Computed values

Formula	Space group	Case	Functional	Remark	Result	experiment
Zn2AgCu	Fm-3m	-	DFT (r2SCAN)	-	net magnetization 0.00 μ_B/atom	-
stannite-type HgCu2GeTe4	-	-	hybrid DFT (HSE06)	-	formation energy from the elements -0.23 eV atom⁻¹	-
RhBa2Li	R3m	-	r2SCAN+rVV10	-	ρ_calc 4.54 g/cm3; energy relative to competing phases 36 meV per atom; cohesion energy 3.09 eV atom⁻¹; DOS(EF) 0.39 per eV per atom	-
SnCa2O4	Pbam	-	Boltzmann equation in the hybrid HSE06	-	ratio of coherences' conductivity κC to total lattice thermal conductivity at room temperature (Boltzmann equation, HSE06) 3.75 %; lattice thermal conductivity anisotropy ratio κ_max/κ_min at room temperature (BTE, HSE06) 1.99; lattice thermal conductivity along the least conductive direction at room temperature (BTE, HSE06) 7.96 W m⁻¹ K⁻¹; average phonon linewidth-to-frequency ratio at room temperature from the Boltzmann transport equation with HSE06 1.57 %; HSE06-BTE ⟨κl⟩ at room temperature 10.67 W m⁻¹ K⁻¹; HSE06 mean lattice thermal conductivity κ_lat at room temperature including boundary scattering in 20 nm grains 4.68 W m⁻¹ K⁻¹	-
Al4SrO7	C2/c	-	Boltzmann equation in r2SCAN	-	lattice thermal conductivity anisotropy ratio κ_max/κ_min at room temperature (BTE, r2SCAN) 1.57; smallest principal value of the lattice thermal conductivity tensor at room temperature from the Boltzmann transport equation with r²SCAN 6.99 W m⁻¹ K⁻¹; mean relative phonon linewidth at room temperature (r2SCAN) 1.1 %; direction-averaged lattice contribution to the thermal conductivity at room temperature from Boltzmann transport theory at the r2SCAN level 8.36 W m⁻¹ K⁻¹	-
Ta4Ca5O15	P-3c1	-	r2SCANh	without LO-TO splitting	maximum zone-center phonon frequency (no LO-TO splitting) 945 cm^-1	-
Zr5Mg2O12	P-1	-	DFT (r2SCAN)	-	r2SCAN-BTE phonon thermal conductivity at room temperature, maximised over all directions 2.91 W m⁻¹ K⁻¹	-
SiP2O7	P63/m	-	the Bethe-Salpeter equation for an X-ray absorption spectrum (on r2SCAN's bands)	at one of O's 2 sites	BSE-calculated cross-section σ at the first peak of the oxygen K-edge NEXAFS spectrum 2.37 Mb	-
CuLaTe2	P3m1	-	DFT (r2SCAN)	-	net magnetization 0.00 μ_B/atom	-
Ga2SrAs2O7	Pnma	-	hybrid DFT (HSE06)	-	computed smallest direct band-gap energy Eg,dir 4.55 eV; computed E_gap with SO coupling 4.43 eV	-
Sc3AsS2	Immm	-	isotropic Eliashberg theory in r2SCAN	-	isotropic Migdal–Eliashberg critical temperature 0.6 K	-
WLaSrKO6	P42/nnm	-	hybrid DFT (HSE06)	-	computed energy band gap 4.06 eV	-
K3CaHP2O8	Cm	-	HSE06+D3	-	volume per atom 13.5 Å^3/atom	-
double perovskite WCa3O6	-	-	r2SCAN+rVV10	-	formation energy from the elements -3.11 eV atom⁻¹	formation enthalpy = -2933 kJ/mol (298 K)
ZrCrTe4	P2/m	-	r2SCAN+rVV10	-	volume per atom 28.6 Å^3/atom	-
In4AgBa	Cmcm	-	DFT (PBEsol)	-	ρ_calc 7.44 g/cm3; energy relative to competing phases 20 meV per atom; DOS(EF) 0.34 per eV per atom	-
LuYO2(O2)	Cm	-	hybrid DFT (HSE06)	-	net magnetization 0.00 μ_B/atom	-
AlZn2Sc3	Cmmm	gap: HSE06	PBEsol, with independent particles	-	layer thickness d (OD = 3, λ = 193 nm) 39 nm; film RI at 193 nm 1.11; extinction coefficient k of the film at 193 nm 2.81	-
AlCoRh2	Fm-3m	-	DFT (r2SCAN)	-	maximum local magnetic moment 2.20 Bohr magnetons; magnetic polarization J 0.67 T; spin polarization ratio at the Fermi energy (absolute value) 87 %; lowest energy among non-FM spin configurations, referenced to FM 71 meV per magnetic atom	-
SnHfO4	P2/c	-	DFT (r2SCAN)	-	net magnetization 0.00 μ_B/atom	-
Ba3Ge2As4	P21/c	-	r2SCAN+rVV10	-	frequency of the lowest Γ-point optical mode 32 cm^-1; maximum zone-center phonon frequency with LO-TO splitting 261 cm^-1; maximum principal static relative permittivity 20.4	-
AlCuTe2	I-42d	-	AMSET without the carriers' screening of phonons (r2SCAN's bands fitted to HSE06's, with spin-orbit coupling)	-	n-type Seebeck coefficient S (10¹⁹ cm⁻³, 600 K, AMSET) -396 μV/K; Fröhlich scattering rate for electrons in the pristine material at 600 K 37.2 per ps	-
Gd3GaO6	Cmc21	-	Boltzmann equation in the hybrid HSE06	-	ratio of coherences' conductivity κC to total lattice thermal conductivity at room temperature (Boltzmann equation, HSE06) 8.89 %; HSE06 average phonon linewidth-to-frequency ratio at room temperature 2.2 %	-
ScInS3	I41/amd	-	DD-RSH-CAM with spin-orbit coupling	-	computed bandgap difference (lowest direct − fundamental, DD-RSH-CAM) 0.00 eV	-
Mg2VF6	P42/mnm	-	r2SCAN+U	-	incompressibility 105 GPa	-
Be2MgSe3	Cc	temperature: 300, grain: 20, mass of: Mg, mass: 112.4	Boltzmann equation in r2SCAN, with Mg's mass set to 112.4	-	Tr(κph)/3 at room temperature from the phonon Boltzmann equation at the r2SCAN level, with one atomic species assigned a different mass 9.96 W m⁻¹ K⁻¹; largest eigenvalue of κ_lat (r2SCAN, phonon BTE, T = 300 K, one element's mass altered) 10.18 W m⁻¹ K⁻¹; κ_lat along the lowest-conductivity axis (T = 300 K, BTE, r²SCAN, mass of one atomic species changed) 9.77 W m⁻¹ K⁻¹; r2SCAN-BTE phonon thermal conductivity anisotropy factor (highest/lowest direction) at room temperature after changing the atomic mass of one element 1.04; r2SCAN BTE isotope-pure κph at room temperature, averaged over directions, with one element assigned a different mass 10.62 W m⁻¹ K⁻¹; mean fractional linewidth ⟨Γ/ω⟩ at room temperature from the phonon BTE (r2SCAN, one element assigned a different mass) 0.70 %	-
ZnBeGe2As4	I-42m	-	r2SCAN+rVV10	-	orientationally averaged coefficient of linear thermal expansion αL at room temperature from fully quasiharmonic r²SCAN calculations 6.9 ppm/°C; r²SCAN fraction of the positive part of CTE(300 K) compensated by modes with γi < 0 3 %	-
PbAg2F8	C2/m	-	r2SCAN+rVV10	-	maximum local magnetic moment 0.55 Bohr magnetons; magnetic polarization J 0.00 T; lowest energy among non-FM spin configurations, referenced to FM -5 meV per magnetic atom	-
SnZn2Ni5	Cmmm	-	DFT (r2SCAN)	-	net magnetization 0.00 μ_B/atom	-
MgSrBaAs2(011) slab	Cmc21	-	r2SCAN+rVV10	-	γ_surf 0.82 J/m²	-
Ta3ZrB4	Pmm2	-	DFT (r2SCAN)	-	ρ_calc 11.96 g/cm3; energy relative to competing phases 25 meV per atom; cohesion energy 7.63 eV atom⁻¹; DOS(EF) 0.22 per eV per atom	-
Y2(CN2)3	R-3c	-	Boltzmann equation in the hybrid HSE06	-	ratio of coherences' conductivity κC to total lattice thermal conductivity at room temperature (Boltzmann equation, HSE06) 12.26 %; lattice thermal conductivity anisotropy ratio κ_max/κ_min at room temperature (BTE, HSE06) 1.72; lattice thermal conductivity along the least conductive direction at room temperature (BTE, HSE06) 2.76 W m⁻¹ K⁻¹; average phonon linewidth-to-frequency ratio at room temperature from the Boltzmann transport equation with HSE06 2.94 %; average lattice thermal conductivity at room temperature (HSE06) 3.42 W m⁻¹ K⁻¹	-